With r2SCAN meta-GGA, we obtain for Pa$_4$H$_{15}$ (I$\bar{4}$3d, no. 220) a cell volume per atom of 9.1 Å³ per atom.
With r2SCAN meta-GGA, we obtain for K2Al2As2O7 (P-3m1) an abs(C$_Q$) for Al of 5.00 MHz, a maximum aluminum nuclear quadrupole resonance (NQR) frequency of 1.50 MHz, an EFG V$_{zz}$ (As) of -25.6 ×10²¹ V/m², an asymmetry parameter η of the As EFG tensor of 0.00, an abs(C$_Q$) for As of 192 MHz and a maximum arsenic nuclear quadrupole resonance (NQR) frequency of 96.2 MHz.
With HSE06 hybrid DFT, we obtain for TaHSeS (R3m) a theoretical lowest direct bandgap of 2.78 eV, a theoretical SOC-corrected band gap of 2.29 eV and a theoretical minimum direct band gap with spin-orbit coupling of 2.67 eV.
Calculations on Sc4MgCuGa2 (R-3m) with r2SCAN meta-GGA yield a volume-specific absorption cross-section σ$_{abs}$/V of a small sphere in H₂O (400–700 nm) of 16 μm²/μm³ and a volume-specific absorption cross-section σ$_{abs}$/V of a small sphere in H₂O (700–1350 nm) of 4.6 μm²/μm³.
With r²SCAN+rVV10 shifted to the HSE06 gap, we obtain for MgHgSe2 (Pmn21) a refractive index for 589 nm light polarised parallel to the a-axis of 2.88, a RI at 589 nm (along b) of 2.79 and a refractive index n$_c$ at 589 nm of 2.81.
With r2SCAN meta-GGA, we obtain for CaIr$_2$As$_2$ (P4/nmm, no. 129) a DOS at E$_F$ of 0.35 per eV per atom.
Calculations on RbK2TlBr4 (P2/m) with r²SCAN+rVV10 shifted to the HSE06 gap yield a direct absorption onset at α = 1 μm⁻¹ of 4.74 eV, a theoretical offset of the absorption onset above the band gap of 0.09 eV, a direct absorption onset at α = 10 μm⁻¹ of 5.20 eV, a coefficient of direct absorption for 589 nm light of 0.00 per μm and a limiting efficiency of a 0.5-micrometre-thick solar cell based on the direct absorption spectrum of 0.0 %.
With r2SCAN meta-GGA, we obtain for NiZn$_2$ (Cmcm, no. 63) a cell volume per atom of 12.2 Å³ per atom.
With r2SCAN meta-GGA, we obtain for La$_5$ZnGe$_2$ (I4/mcm, no. 140) a cell volume per atom of 29.4 Å³ per atom.
With r2SCAN meta-GGA, we obtain for MnNi$_6$Rh$_2$ (C2/m, no. 12) an orbital-resolved DOS at E$_F$ for Mn 3d (eV⁻¹ per Mn atom) of 0.56, an orbital-resolved DOS at E$_F$ for Ni 3d (eV⁻¹ per Ni atom) of 0.96 and an orbital-resolved DOS at E$_F$ for Rh 4d (eV⁻¹ per Rh atom) of 0.91.
With r2SCAN meta-GGA, we obtain for PdPt4Ag4 (I4/mmm) an average Pd Bader charge of -0.06 e, an average Pt Bader charge of -0.21 e and an average Ag Bader charge of 0.22 e.
With r2SCAN meta-GGA, we obtain for TiTa2Nb2 (C2/m) a cell volume per atom of 17.8 Å³ per atom.